DFT results

Task: estimate the r2SCAN+rVV10 result for Pm-3m Ni3Si(100) on P4/nmm Bi2OS2(001) (remark: this method failed a lab check: work of separation).
Answer: work of separation 3.21 J/m²

Q: What does r²SCAN give for Ti₂Pd₃ on an O-terminated diamond (111) substrate?
A: The areal energy density of the interface is -6.21 J/m².